Calculated properties

ordered WSe1.5Te0.5, atomically thin sheet
functional: PBEsol
remark: doubtful
electron affinity χ: 3.35 eV

Hf4VSnS12, sheet
functional: PBEsol
remark: doubtful: the run may have ended in a false, metastable or unconverged electronic or spin state
electron affinity χ: 5.92 eV

Sn3SeS5, atomically thin sheet
functional: PBEsol
remark: doubtful
electron affinity χ: 5.14 eV

ordered W0.5Mo0.5Te2, atomically thin sheet
functional: r2SCAN+SOC
electron affinity χ: 3.83 eV

ZrPtS4, sheet, +0.8% uniaxial strain along a shortest lattice vector
functional: PBE
electron affinity χ: 5.24 eV

GeP, atomically thin sheet, +2.4% biaxial strain in its plane
functional: PW91
electron affinity χ: 4.06 eV

ordered Sn0.5Ge0.5Se, atomically thin sheet, +1.5% biaxial strain in its plane
functional: LDA
electron affinity χ: 4.12 eV

PbCl2, atomically thin sheet
functional: PBE0@PBE
electron affinity χ: 3.56 eV

TiBr3, sheet, on the lattice of TiCl3
functional: r2SCAN
electron affinity χ: 5.05 eV

GeSe, atomically thin sheet, -0.8% uniaxial strain in its plane, at right angles to a shortest lattice vector
functional: HSE06@PBE
remark: doubtful
electron affinity χ: 3.58 eV

HfSSe, atomically thin sheet
functional: PBE
electron affinity χ: 4.95 eV

BiVBr6, atomically thin sheet
functional: WC
electron affinity χ: 5.71 eV

ordered Sn0.75Ge0.25S, atomically thin sheet
functional: HSE06@PBE
remark: doubtful
electron affinity χ: 3.34 eV

ZrSe2, atomically thin sheet
functional: HSE06@PBE
electron affinity χ: 5.12 eV

Sb4S3SeTe2, atomically thin sheet, +4% uniaxial strain along a shortest lattice vector, other dimensions held
functional: HSE06
remark: doubtful
electron affinity χ: 4.75 eV

ordered CdS0.5Se0.5, atomically thin sheet
functional: HSE06@PBE
remark: doubtful
electron affinity χ: 4.47 eV

ordered InSe0.5S0.5, atomically thin sheet
functional: r2SCAN+D3(BJ)
remark: doubtful
electron affinity χ: 4.36 eV

GeSb2S4, sheet
functional: LDA
remark: doubtful
electron affinity χ: 5.28 eV

HgGeCl6, atomically thin sheet
functional: PBE+SOC
electron affinity χ: 4.68 eV

CdSeMoO6, atomically thin sheet
functional: r2SCAN
electron affinity χ: 5.11 eV

InGaSSe, atomically thin sheet
functional: PBE
remark: doubtful
electron affinity χ: 4.69 eV

SnGeSeTe, atomically thin sheet, -1.6% uniaxial strain in its plane, at right angles to a shortest lattice vector
functional: rSCAN
remark: doubtful
electron affinity χ: 3.18 eV

Hf2TiS3Se3, atomically thin sheet
functional: PBE
electron affinity χ: 5.27 eV

GeTe, atomically thin sheet
functional: HSE06@PBE
electron affinity χ: 3.23 eV

GeBi2SeTe3, atomically thin sheet
functional: PBEsol
remark: doubtful
electron affinity χ: 5.08 eV

Sb2Te3, atomically thin sheet, -0.5% biaxial strain in its plane
functional: LDA
electron affinity χ: 4.36 eV

SnPtSe4, atomically thin sheet, +1.2% uniaxial strain in its plane, at right angles to a shortest lattice vector
functional: r2SCAN
electron affinity χ: 4.74 eV

ScSbSeTe2, atomically thin sheet
functional: LAK
remark: doubtful
electron affinity χ: 5.07 eV

CuF2, atomically thin sheet, +1.2% biaxial strain in its plane
functional: r2SCAN
electron affinity χ: 6.42 eV

ordered In0.5Ga0.5Se, atomically thin sheet
functional: r2SCAN
remark: doubtful
electron affinity χ: 4.35 eV

SiP, atomically thin sheet, -1% biaxial strain in its plane
functional: PBEsol
electron affinity χ: 3.92 eV

MnBr2, sheet, on the lattice of MnCl2
functional: PBEsol+U
electron affinity χ: 3.31 eV